Simulation summary

Measurements on GaO4P (trigonal, P3121) find a formation enthalpy of -1413 kJ/mol.
Task: estimate the DFT (PBE) result for GaO4P (C2/m).
Answer: ΔEf -1.96 eV/atom

Q: What does DFT (PBE) give for B3VW (Cmcm)?
A: The magnetic moment is 0.00 μ_B/atom.

Task: estimate the r2SCAN meta-GGA result for UPuSe5 (P42mc).
Answer: ΔEf -1.41 eV/atom

Q: What does HSE06 hybrid DFT give for F2HfO2Tl2 (I4/mmm)?
A: The calculated minimum direct band gap is 4.20 eV, the calculated density is 8.23 g/cm3 and the signed distance to the hull of all other phases (positive above) is 42 meV atom⁻¹.

Q: What does r2SCAN+rVV10 give for BiTeCl (P63mc)?
A: The calculated density is 6.23 g/cm3, the signed distance to the hull of all other phases (positive above) is -27 meV atom⁻¹ and the cohesive energy Ec is 2.84 eV/atom.

Experiment gives NaNbO3 (orthorhombic, Pbcm) a density of 4.55 g/cm³.
Task: estimate the r2SCAN meta-GGA result for NaNbO3 (I4/mcm).
Answer: calculated density 4.58 g/cm3, signed distance to the hull of all other phases (positive above) 14 meV atom⁻¹ and cohesive energy Ec 5.93 eV/atom

Task: estimate the r2SCAN meta-GGA result for Cu3Li5O32Re8 (P2/m).
Answer: atomic volume 13.4 Å³/atom

Task: estimate the r2SCAN meta-GGA result for As3Co5La (Cmcm).
Answer: calculated band gap Eg 0.00 eV

Q: What does DD-r2SCANH with spin-orbit coupling give for Rb2MgBr4 (I4/mmm)?
A: The Eg^dir − Eg (DD-r2SCANH) is 0.17 eV.

Task: estimate the r2SCAN+U result for Bi3Fe4LaO12 (R3).
Answer: ΔEf -1.85 eV/atom

Task: estimate the PBEsol, on the structure from r2SCAN+rVV10, of the electrons alone result for Tl4(SeO3)(SeO4) (Cm).
Answer: PBEsol refractive index 2.179 and birefringence at the GGA-PBEsol level 0.093

Task: estimate the r2SCAN meta-GGA result for Se3Y2 (Pnma) (spin polarization neglected).
Answer: ΔEf -2.17 eV/atom

Q: What does r2SCAN meta-GGA give for Tl2CaO4 (Cmcm)?
A: The O2 release energy is 1.84 eV per molecule and the weight fraction released as O2 in the first step is 2.3 %.

Task: estimate the r2SCAN+U result for BaFe5O7 (P1).
Answer: ΔEf -1.76 eV/atom

Q: What does r2SCAN meta-GGA give for Li3S4ScZn (Pm)?
A: The calculated minimum direct band gap is 2.00 eV.

Task: estimate the GW (G0W0@r2SCAN) result for Au4Se3Tl2 (Pmmn) (start: r²SCAN).
Answer: calculated band gap Eg 1.67 eV

Task: estimate the r2SCAN+U result for AlO6TaTi (P4_2nm).
Answer: calculated density 6.29 g/cm3 and signed distance to the hull of all other phases (positive above) 21 meV atom⁻¹

Task: estimate the r2SCAN meta-GGA result for As3Co3Mn2V (C222_1).
Answer: ΔEf -0.35 eV/atom

Task: estimate the r2SCAN+rVV10 result for AlCsO4Ti (C2/m).
Answer: G-modulus 26 GPa and Young modulus 65 GPa

Q: What does HSE06 hybrid DFT give for tetragonal LiO2Y?
A: The calculated minimum direct band gap is 5.95 eV.

Task: estimate the HSE06 hybrid DFT result for LaScTeO6 (P312).
Answer: calculated band gap Eg 5.14 eV

Q: What does r2SCAN meta-GGA give for CsRu2As2 (I4/mmm)?
A: The calculated density is 6.61 g/cm3, the signed distance to the hull of all other phases (positive above) is -77 meV atom⁻¹, the cohesive energy Ec is 4.30 eV/atom and the D(EF) is 0.56 per eV per atom.

Q: What does r2SCAN+U give for Mn2MoO6Sc (P1)?
A: The ΔEf is -2.49 eV/atom.

Task: estimate the r2SCAN+rVV10 with independent particles and HSE06's gap, where absorption reaches 1 per μm result for pyrargyrite Ag3S3Sb (R3c) (gap: HSE06, wavelength: 589, thickness: 500) (remark: by direct transitions alone, 0.94 eV above the indirect gap).
Answer: photon energy at α = 1 × 10⁴ cm⁻¹ 2.40 eV